{"formula": "SiGe (space group F-43m) doped with 8.7×10²⁰ cm⁻³ In occupying 3.7% of the Ge sublattice", "case": "periodically doped ordered alloy, neutral impurities, r2SCAN cell parameters from before doping, excluding SOC", "xc": "r2SCAN", "remark": "the same calculation in HSE06 missed its lab check", "hole optical effective mass [mₑ]": 0.330, "bare free-carrier plasmon energy [eV]": 1.90}